Crystal	Symmetry	System	Functional	Remark	Result
monoclinic Cu$_4$In$_2$SnSb (copper indium tin antimonide)	Pm	-	r2SCAN meta-GGA	-	transverse sound velocity v$_t$ of the polycrystalline aggregate 1.695 km s⁻¹; Debye temperature (elastic) 216.8 K
orthorhombic Ta$_2$NbAsP$_2$(010) slab	Amm2	14.9 Å film	vdW-DF	-	density of states N(E) averaged over approximately E$_F$ ± 0.2 eV 0.341 states/eV per atom
monoclinic CoRuAg$_3$Cu$_3$ intermetallic	P2/m	-	HSE12	doubtful: it includes the strain energy of another functional's geometry	mixing enthalpy with respect to R-3m Co$_2$Ag$_3$Cu$_3$ and R-3m Ru$_2$Ag$_3$Cu$_3$ -33.77 meV per atom
rhombohedral Zr$_2$Ti$_4$NbN$_7$ (zirconium titanium niobium nitride)	R-3m	-	optB88-vdW	-	density of states N(E) averaged over approximately E$_F$ ± 0.4 eV 0.408 states/eV per atom
Cu4ZnAl3	Pmma	In substituting for Al (site 1 of 3), 1 in 12	DFT-LDA	-	density of states N(E) averaged over approximately E$_F$ ± 0.4 eV 0.215 states/eV per atom
CsMo3S3	P63/m	(0001) surface, 4.4 Å film	HISS+SOC	-	computed bandgap energy 0.7 eV
orthorhombic BaTiO$_3$ (BTO)	Amm2	Cd dopant on a Ti site, 1 in 8	SCAN+rVV10	doubtful: it includes the strain energy of another functional's geometry	energy of substitution 10.0 eV
Au2Ag7Ga2	C2/m	(110) surface, 9.3 Å film	r2SCAN meta-GGA	doubtful: it includes the strain energy of another functional's geometry	E$_{surf}$ 0.9 J m-2
monoclinic CsRbNa$_2$Cu$_2$P$_2$	Pm	-	DFT (PBEsol)	-	Cs–neighbour distance averaged over the 14 closest atoms 3.706 Å; Rb–neighbour distance averaged over the 14 closest atoms 3.703 Å
orthorhombic Ba$_3$Sb$_2$O	Pbam	Te dopant on a Sb site (site 2 of 2), 1 in 16	HSE06 hybrid DFT	-	computed maximum bandgap in the neighbourhood of the Fermi energy 0.451 eV; computed E$_{gap}$ (HOMO-LUMO) 0.000 eV
Mg3ZrPd4	P4/mmm	neutral Pd-on-Mg antisite (8-fold site), 32-atom cell, from the pure elements	DFT-LDA	doubtful: it includes the strain energy of another functional's geometry	formation enthalpy 1.1 eV
orthorhombic YPdAs (yttrium palladium arsenide)	Pnma	(100) surface plane, 10.4 Å film	HISS+SOC	-	ionization potential 2.4 eV
rhombohedral Ta$_2$Mo$_5$ intermetallic	R-3m	-	HSE06 hybrid DFT	-	computed bandgap energy 0.0 eV
Mg3La3Au2In	P31m	Al substituting for Mg, 1 in 9	vdW-DF3-opt2	-	density of states N(E) averaged over approximately E$_F$ ± 0.4 eV 0.740 states/eV per atom
rhombohedral In$_5$Bi intermetallic	R32	(10-10) surface plane, 9.9 Å film	HSE12s	doubtful: the cells may differ in a second way, such as a distortion that only some of them made, so their differences needn't come from the stated change	E$_{vac}$ − E$_F$ 3.9 eV
monoclinic Ba$_3$Sr$_3$Sn$_2$PbGe$_3$	C2	-	r2SCAN meta-GGA	-	Sn–neighbour distance averaged over the 2 closest atoms 2.812 Å; Pb–neighbour distance averaged over the 2 closest atoms 2.894 Å
La2PdCu3As4	P-4m2	neutral Cu-on-La antisite, 30-atom cell, from the pure elements	r2SCAN meta-GGA	-	formation enthalpy 4.9 eV
orthorhombic Pt$_3$Ag$_7$ intermetallic	Pmm2	-	vdW-DF-cx	-	density of states N(E) averaged over approximately E$_F$ ± 0.2 eV 0.514 states/eV per atom
trigonal Fe$_7$Co$_2$ intermetallic	P-3m1	(10-10) surface plane, 10.3 Å film	HSE03	doubtful: it includes the strain energy of another functional's geometry	E$_{surf}$ 2.4 J m-2
tetragonal Zr$_2$Pd$_9$Ge (zirconium palladium germanide)	P4/mmm	neutral Zr on the Pd site (site 4 of 4), 24-atom cell	r2SCAN meta-GGA	-	density of states N(E) averaged over approximately E$_F$ ± 0.4 eV 0.345 states/eV per atom
tetragonal TaPd$_2$Zn intermetallic	P4/mmm	(110) surface plane, 8.0 Å film	r2SCAN+SOC	doubtful: it includes the strain energy of another functional's geometry	E$_{surf}$ 2.1 J m-2
L12 MnNi$_3$	-	Nb dopant on a Ni site, 1 in 24	r2SCAN meta-GGA	-	density of states N(E) averaged over approximately E$_F$ ± 0.4 eV 0.604 states/eV per atom; spin polarisation near the Fermi level -28.89 %; largest single-site spin moment (m$_{max}$) 3.643 μ_B
trigonal Zr$_5$Te$_6$ (zirconium telluride)	P-3m1	-	optB86b-vdW	-	density of states N(E) averaged over approximately E$_F$ ± 0.4 eV 0.622 states/eV per atom
orthorhombic MoPd$_5$ intermetallic	Cmmm	(010) surface plane, 11.6 Å film	DFT-LDA	-	density of states N(E) averaged over approximately E$_F$ ± 0.2 eV 0.947 states/eV per atom